With rev-vdW-DF2, we obtain for solid C7H12Cl3N3Si (SMILES Cl[Si-]1(Cl)(Cl)N2CCC[N+]3=C2N1CCC3) (P21/c molecular crystal with 4 formula units in the primitive unit cell) a d_avg(Si–Cl) of 2.138 angstrom, a d_avg(Si–N) of 1.841 angstrom, a min. intermol. Cl-H dist. of 2.71 angstrom, a min. intermol. Cl-C dist. of 3.33 angstrom and a min. intermol. Cl-Cl dist. of 3.47 angstrom. With rev-vdW-DF2, we obtain for C18H40Cl2N2Si4(cr) (P21/c molecular crystal with 2 formula units in the primitive unit cell) a d_avg(Si–Cl) of 2.101 angstrom, a d_avg(Si–C) of 1.880 angstrom, a d_avg(Si–N) of 1.738 angstrom, a mean Si-Si bond length of 2.506 Å, a min. intermol. Cl-H dist. of 2.68 angstrom and a min. intermol. H-H dist. of 2.27 angstrom.